Calculated properties

According to PBE0-D3(BJ)//ωB97X-D3(BJ), the gas-phase proton-transfer reaction Ga(C2H5)I2 + HI → GaI3 + C2H6 (remark: the same calculation in ωB97M-V missed its lab check on activation energies) has an activation enthalpy at 298 K (from separated reactants, singlet path) of 29.9 kJ/mol.
At the PBE0-D3(BJ)//ωB97X-D3(BJ) level, the gas-phase ligand exchange Cu(dmap)2 + Zn(C2H5)2 → Cu(C2H5)(dmap) + Zn(C2H5)(dmap) (dmap: 1-dimethylamino-2-propoxide) (remark: not checked against measurements; the saddle lies below the separated products) shows an activation enthalpy at 298 K (from separated reactants, doublet path) of -19.0 kJ/mol.
At the PBE0-D3(BJ)//ωB97X-D3(BJ) level, the vapor-phase ligand metathesis of TaH3Cl2 with SiH4 giving TaH4Cl and SiH3Cl (remark: not checked against measurements; the saddle lies below the separated products) shows an activation enthalpy at 298 K (from separated reactants, singlet path) of 65.2 kJ/mol.
According to CCSD(T)//ωB97X-D3(BJ), the gas-phase protolysis Nb(CH3O)F4 + CH3OH → Nb(CH3O)2F3 + HF (remark: the same calculation in ωB97M-V missed its lab check on activation energies; the saddle lies below the separated products; its basis overbinds saddles with such heavy atoms, so the barrier is probably too low) has an activation enthalpy at 298 K (from separated reactants, singlet path) of -12.0 kJ/mol.
According to PBE0-D3(BJ)//ωB97X-D3(BJ), the gas-phase abstraction Ta((CH3)3CN)(N(CH3)2)3 + CH3 → Ta((CH3)3CN)(CH3NCH2)(N(CH3)2)2 + CH4 (remark: the same calculation in ωB97M-V missed its lab check on activation energies) has an activation enthalpy at 298 K (from separated reactants, doublet path) of 17.9 kJ/mol.
According to ωB97M-V//ωB97X-D3(BJ), the gas-phase silylation Co(tmeda)Cl2 + SiH2Cl2 → Co(SiHCl2)(tmeda)Cl + HCl (tmeda: tetramethylethylenediamine) (remark: not checked against measurements) has an activation enthalpy at 298 K (from separated reactants, quartet path) of 145.1 kJ/mol.
According to r2SCAN-D4//ωB97X-D3(BJ), the gas-phase ligand exchange Rh(Me-amd)(CO)2 + SiH2Cl2 → RhCl(CO)2 + SiH2ClN(C(CH3)(NCH3))(CH3) (Me-amd: N,N'-dimethylacetamidinate) (remark: not checked against measurements; the saddle lies below the separated products; a lower saddle may exist) has an activation enthalpy at 298 K (from separated reactants, singlet path) of 31.8 kJ/mol.
At the ωB97M-V//ωB97X-D3(BJ) level, the gas-phase ligand exchange TiF4 + SiCl(CH3)3 → TiClF3 + SiF(CH3)3 (remark: not checked against measurements) shows an activation enthalpy at 298 K (from separated reactants, singlet path) of 66.9 kJ/mol.
At the r2SCAN-D4//ωB97X-D3(BJ) level, the gas-phase proton-transfer reaction Rh(CH2CHCH2)3 + CH3SH → Rh(CH2CHCH2)2(CH3S) + CH3CHCH2 (remark: the same calculation in ωB97M-V missed its lab check on activation energies) shows an activation enthalpy at 298 K (from separated reactants, singlet path) of -3.7 kJ/mol.
According to PBE0-D3(BJ)//ωB97X-D3(BJ), the insertion reaction YCl3 + SiF2 → Y(SiClF2)Cl2 in the gas phase (remark: the same calculation in ωB97M-V missed its lab check on activation energies) has an activation enthalpy at 298 K (from separated reactants, singlet path) of -33.4 kJ/mol.
At the PBE0-D3(BJ)//ωB97X-D3(BJ) (ωB97X-V for some structures) level, the gas-phase proton-transfer reaction WH(O)F3 + H2 → WH2(O)F2 + HF (remark: the same calculation in ωB97M-V missed its lab check on activation energies) shows an activation enthalpy at 298 K (from separated reactants, singlet path) of 142.4 kJ/mol.
According to r2SCAN-D4//ωB97X-D3(BJ), the gas-phase proton-transfer reaction SiH(OCH3)3 + H2 → SiH2(OCH3)2 + CH3OH (remark: the same calculation in ωB97M-V missed its lab check on activation energies) has an activation enthalpy at 298 K (from separated reactants, singlet path) of 207.0 kJ/mol.
At the CCSD(T)//ωB97X-D3(BJ) level, the gas-phase proton-transfer reaction InF3 + PH3 → In(PH2)F2 + HF (remark: the same calculation in ωB97M-V missed its lab check on activation energies; its basis overbinds saddles with such heavy atoms, so the barrier is probably too low) shows an activation enthalpy at 298 K (from separated reactants, singlet path) of 10.2 kJ/mol.
According to ωB97M-V//ωB97X-D3(BJ), the gas-phase protolysis MoF5 + (CH3)3CNH2 → Mo((CH3)3CNH)F4 + HF (remark: this method missed its lab check on activation energies) has an activation enthalpy at 298 K (from separated reactants, doublet path) of -16.0 kJ/mol.
At the ωB97M-V//ωB97X-D3(BJ) level, the vapor-phase abstraction reaction of Al(C2H5)3 with fluorine atoms producing Al(CH3CH)(C2H5)2 and HF (remark: this method missed its lab check on activation energies; the saddle lies below the separated products) shows an activation enthalpy at 298 K (from separated reactants, doublet path) of -200.3 kJ/mol.
At the r2SCAN-D4//ωB97X-D3(BJ) level, the gas-phase oxidative addition RhCl(PF3) + CH3OH → RhH(CH3O)Cl(PF3) (remark: the same calculation in ωB97M-V missed its lab check on activation energies) shows an activation enthalpy at 298 K (from separated reactants, singlet path) of -34.0 kJ/mol.